## NbCoAs (niobium cobalt arsenide) in Pnma, no. 62
DFT (r2SCAN) results
As 4p orbital occupancy per atom: 3.6
occupied As 4p band centre relative to EF: -5.48 eV

## Sc4AlSnN2 in P-6m2
DFT (r2SCAN) results
Sc 3d orbital occupancy per atom: 1.7
occupied Sc 3d band centre relative to EF: -2.45 eV
Al 3p orbital occupancy per atom: 2.4
occupied Al 3p band centre relative to EF: -1.91 eV
Sn 5s orbital occupancy per atom: 1.5
occupied Sn 5s band centre relative to EF: -7.48 eV

## Ca-In-Sn compound Ca4InSn3 in Pmm2, no. 25
DFT (r2SCAN) results
average interband ε₂ between 800 and 2500 nm: 8.5

## NiRh4Si2 (nickel rhodium silicide) in R-3m, no. 166
DFT (r2SCAN) results
site-projected magnetic moment of Ni: 0.90 μ_B

## Mg-Au-In compound Mg2AuIn8 in P4/mmm, no. 123
DFT (r2SCAN) results
Au 5d PDOS at EF (states/eV/Au atom): 0.097
In 5s PDOS at EF (states/eV/In atom): 0.14
In 5p PDOS at EF (states/eV/In atom): 0.34

## iridium(III) iodide in C2/m, no. 12
r²SCAN+rVV10 results
electron effective mass m*: 1.70 m_e

## C4H10N4O6 in P21/c, no. 14
r²SCAN+rVV10 results
nearest-neighbour H–N distance: 1.01 Å
nearest-neighbour H–O distance: 1.06 Å
nearest-neighbour C–O distance: 1.22 Å

## rock-salt lithium iodide
r²SCAN+rVV10 results
average Bader volume of Li: 4.2 Å3
average Bader volume of I: 48.9 Å3